{"compound": "InAl3P4", "space_group": "I-42m", "method": "PET-OMAD-S (machine-learned potential)", "volume [Å³ per atom]": 22}
{"compound": "rock-salt SrO", "space_group": "Fm-3m", "system": "biaxially strained by +1% in the (111) plane", "method": "HSE06@PBE", "computed smallest direct gap [eV]": 5.093, "measured": "unstrained SrO (NaCl structure, Fm-3m): smallest direct gap = 5.79 eV (2 K, at X)"}